Simulation summary

According to PET-OMAD-S (machine-learned potential), a neutral vacancy on the cadmium sublattice (site 2 of 3) in Cd$_{3}$Hg$_{4}$ZnTe$_{8}$ in Pm (32-atom supercell, referenced to the pure elements) has an E$_{form}$ of 2.03 eV.
At the DFT-PBEsol level, a neutral S vacancy in Cu2ZnGeS2Se2 in Fmm2 (32-atom cell, from the pure elements) shows an E$_{form}$ of 2.33 eV.